We ran r²SCAN on Y_Ta in bcc Ta (substituted fraction x = 1/32) and found that its electronic DOS in a window of about ±0.4 eV centered on the Fermi energy is 1.260 states/eV per atom.
We ran r²SCAN on a neutral La-on-Pd antisite (site 1 of 3) in La2PtPd5 (Pbam) (32-atom cell) and found that its electronic DOS in a window of about ±0.4 eV centered on the Fermi energy is 0.262 states/eV per atom.
When Fe_Mn in Mn2B (I4/mcm, tetragonal) (substituted fraction x = 1/16) is calculated with HSE06, the electronic DOS in a window of about ±0.4 eV centered on the Fermi energy is 0.292 states/eV per atom, the spin polarization near the Fermi level is 19.26 %, the total spin moment ms of the cell is 40.86 Bohr magnetons and the maximum local spin moment is 2.848 Bohr magnetons.
We ran HSE06 on a neutral As-on-Te antisite in YAsTe (P4/nmm) (48-atom cell) (remark: doubtful: the cells may differ in a second way, such as a distortion that only some of them made, so their differences needn't come from the stated change) and found that its electronic DOS in a window of about ±0.4 eV centered on the Fermi energy is 0.214 states/eV per atom.
When neutral V_Sc in Sc2NiAg (P4/mmm, tetragonal) (supercell of 32 atoms) is calculated with r2SCAN+rVV10, the electronic DOS in a window of about ±0.4 eV centered on the Fermi energy is 0.672 states/eV per atom.
When Ba4Ag3Cu (Pmm2, orthorhombic) is calculated with LDA, the electronic DOS in a window of about ±0.4 eV centered on the Fermi energy is 0.689 states/eV per atom.
We ran HSE06 on Ga substituting for Si in Ti2RhSi2 (P4/mbm) (1 in 12) and found that its electronic DOS in a window of about ±0.4 eV centered on the Fermi energy is 0.309 states/eV per atom.
We ran optPBE-vdW on Co_In in B1 InAs (substituted fraction x = 1/27) (remark: doubtful) and found that its electronic DOS in a window of about ±0.4 eV centered on the Fermi energy is 0.502 states/eV per atom.
We ran rVV10 on Sb substituting for Tc in Ag2TcI6 (R-3) (1 in 4) and found that its electronic DOS in a window of about ±0.4 eV centered on the Fermi energy is 0.839 states/eV per atom.
We ran mBEEF on ZrPdSb (Pnma, orthorhombic) and found that its electronic DOS in a window of about ±0.4 eV centered on the Fermi energy is 0.466 states/eV per atom.
We ran HSE06 on neutral La_i in La4PdAg3 (Pmm2, orthorhombic) (supercell of 32 atoms) and found that its electronic DOS in a window of about ±0.4 eV centered on the Fermi energy is 0.763 states/eV per atom.
We ran HSE06 on a neutral Ge vacancy (9-fold site) in TiTaGe (P31m) (27-atom cell) and found that its electronic DOS in a window of about ±0.4 eV centered on the Fermi energy is 0.415 states/eV per atom.
When Ru3CuAl6 (C2, monoclinic) is calculated with HSE06, the electronic DOS in a window of about ±0.4 eV centered on the Fermi energy is 0.256 states/eV per atom.
We ran HSE06 on neutral Pd_Zn in RhPdZnGa (P4mm, tetragonal) (supercell of 32 atoms) and found that its electronic DOS in a window of about ±0.4 eV centered on the Fermi energy is 0.216 states/eV per atom.
We ran r²SCAN on Hf2TaGe2 (P4/mbm) and found that its electronic DOS in a window of about ±0.4 eV centered on the Fermi energy is 0.394 states/eV per atom.
We ran HSE06 on F_C in Zr2C (C2/m, monoclinic) (substituted fraction x = 1/12) and found that its electronic DOS in a window of about ±0.4 eV centered on the Fermi energy is 0.498 states/eV per atom.
When neutral V_O (site 2 of 3) in Ba2Ir3O8 (C2/m, monoclinic) (supercell of 26 atoms) is calculated with HSE06 (remark: doubtful: the average over energy may be far from the value at the Fermi level itself, and can even change the other way), the electronic DOS in a window of about ±0.4 eV centered on the Fermi energy is 0.236 states/eV per atom.
We ran HSE06 on Zn_Ag (next to 12 Ag) in RhAg7 (Fm-3m, cubic) (14.3% Zn-doped) and found that its electronic DOS in a window of about ±0.4 eV centered on the Fermi energy is 0.294 states/eV per atom.
When neutral V_W in NbW2Mo5 (I4/mmm, tetragonal) (supercell of 32 atoms) is calculated with PBEsol, the electronic DOS in a window of about ±0.4 eV centered on the Fermi energy is 0.616 states/eV per atom.
When HfZrGe2 (R-3m) is calculated with HSE06, the electronic DOS in a window of about ±0.4 eV centered on the Fermi energy is 0.202 states/eV per atom.
When HfPd14Al (P4/mmm, tetragonal) is calculated with MS-B86bl, the electronic DOS in a window of about ±0.4 eV centered on the Fermi energy is 0.993 states/eV per atom.
We ran PBEsol on Ti_Mo in MgMoFe4 (F-43m, cubic) (substituted fraction x = 1/4) (remark: doubtful) and found that its electronic DOS in a window of about ±0.4 eV centered on the Fermi energy is 0.924 states/eV per atom, its spin polarization near the Fermi level is -4.77 %, its total spin moment ms of the cell is 22.9 Bohr magnetons and its maximum local spin moment is 1.662 Bohr magnetons.
When Ti2CoNi (Amm2) is calculated with r2SCAN+rVV10, the electronic DOS in a window of about ±0.4 eV centered on the Fermi energy is 0.750 states/eV per atom.
When Mo4C3Si (Pmm2, orthorhombic) is calculated with r²SCAN, the electronic DOS in a window of about ±0.4 eV centered on the Fermi energy is 0.349 states/eV per atom.